We ran r2SCAN+rVV10 on As2SeS2 [P21] and found that its calculated density is 3.83 g cm⁻³, its energy relative to competing phases is 6 meV atom⁻¹ and its cohesive energy of the solid is 3.15 eV per atom. We ran r2SCAN on cubic Hg4Pd [Im-3m, no. 229] and found that its room-temperature resistivity is 25.9 μΩ-cm. When rhombohedral cesium dichloroiodide [R-3m, no. 166] is calculated with HSE06, the calculated Eg (direct) is 3.50 eV. We ran r2SCAN, for the best-conducting or the mean polarisation on Li2Cd3SnSb4 [P4/mmm] and found that its lowest plasmon energy for the most conductive or the average polarisation is 13.24 eV. We ran r2SCAN on trigonal Cu2GaZn [P-3m1, no. 164] and found that its formation enthalpy is -0.10 eV per atom. We ran r2SCAN on TaSbO4 [Pna21] and found that its electron density-of-states effective mass is 2.02 m₀, its effective electron mass mn* in the direction of lowest mass is 0.88 m₀, its electron effective mass in the heaviest direction is 3.44 m₀, its energy separation to the next conduction band at the CBM is 0.04 eV, its hole density-of-states effective mass is 6.05 m₀ and its minimum eigenvalue of the hole effective-mass tensor is 2.16 m₀. We ran PBEsol on hexagonal Se2TaTl [P6_3/mmc, no. 194] and found that its room-temperature resistivity is 120.6 μΩ-cm. We ran r2SCAN on rhombohedral FMgNZn [R-3m, no. 166] and found that its calculated density is 4.70 g cm⁻³, its energy relative to competing phases is 87 meV atom⁻¹ and its cohesive energy of the solid is 3.78 eV per atom.